* Al<sub>4</sub>B<sub>3</sub>As<sub>7</sub> (space group #160): PET-OMAD-S (machine-learned potential) lowest optical phonon at the zone centre (negative if imaginary) 41.47 cm⁻¹
* Na<sub>2</sub>TiWN<sub>4</sub> (sodium titanium tungsten nitride) (space group #82): GGA-PBEsol lowest optical phonon at the zone centre (negative if imaginary) 128.7 cm⁻¹, mean electronic relative permittivity 6.424, long-wavelength refractive index (mean over directions) 2.535, birefringence (extraordinary less ordinary index) 0.209